When a Zn atom (bonded to 5 O; 3.86 Å from the defect) at an O vacancy holding one H (charge -1; as H on metal; the missing O was bonded to 1 In, 1 Ga and 1 Zn; nearest metals Ga at 1.8 Å, Zn at 1.9 Å, Zn at 2.5 Å, In at 2.7 Å and Ga at 3.6 Å) in amorphous In-Ga-Zn oxide (In:Ga:Zn = 2:1:2) is calculated with r2SCAN meta-GGA (remark: not checked against measurements; a learned potential made the glass; it may ionize in a larger cell; metals trap two of the electrons, and in HSE06 such forms are almost never as stable as charge +1; without the cell's charged background, about 0.2 eV higher per unit of positive charge; with the core hole its sign may differ), the Zn 1s BE shift (initial state only) vs. mean Zn BE of the defect-free film is -0.15 eV and the initial-state contribution to the Zn 1s binding energy shift, referenced to the same atom with no defect present is -0.07 eV. When a Zn atom (bonded to 5 O; to 4 O without the defect; 2.74 Å from the defect) at interstitial H (charge -1; as a hydroxyl; nearest metals Zn at 2.5 Å, Zn at 2.6 Å, Zn at 2.7 Å, Zn at 2.8 Å and Zn at 2.9 Å) in amorphous oxide of Ga and Zn in the atomic ratio 1:5 is calculated with r2SCAN meta-GGA (remark: not checked against measurements; a learned potential made the glass; metals trap two of the electrons, and in HSE06 such forms are almost never as stable as charge +1; includes a lasting rearrangement of the glass; without the cell's charged background, about 0.2 eV higher per unit of positive charge; with the core hole its sign may differ), the Zn 1s BE shift (initial state only) vs. mean Zn BE of the defect-free film is -0.33 eV and the initial-state contribution to the Zn 1s binding energy shift, referenced to the same atom with no defect present is -0.35 eV. When a Zn atom (bonded to 5 O; 2.82 Å from the defect) at an O vacancy holding one H (charge +1; as H on metal; the missing O was bonded to 2 In, 1 Ga and 1 Zn; nearest metals In at 2.0 Å, In at 2.1 Å, Ga at 2.7 Å, Zn at 2.9 Å and Zn at 3.0 Å) in amorphous In-Ga-Zn oxide (In:Ga:Zn = 3:2:1) is calculated with r2SCAN meta-GGA (remark: not checked against measurements; a learned potential made the glass; without the cell's charged background, about 0.2 eV higher per unit of positive charge; with the core hole its sign may differ), the Zn 1s BE shift (initial state only) vs. mean Zn BE of the defect-free film is -0.13 eV and the initial-state contribution to the Zn 1s binding energy shift, referenced to the same atom with no defect present is -0.14 eV.